Simulation summary

When BrF3 on α-cristobalite SiO2(101) with 4.9 single silanols per nm² (coverage 0.61 per nm², intact) is calculated with r²SCAN+rVV10, the shortest bond from adsorbate Br to surface O is 2.37 Å, the shortest hydrogen bond (O-H···F, from the surface's H to the acceptor) is 1.77 Å and the largest change in Br-F bond length on adsorption is 0.125 Å.